Calculations on Y6Ge2Te3Se in C2/m, no. 12 with r²SCAN+rVV10 yield a Fermi-level DOS including spin-orbit effects of 0.33 per eV per atom.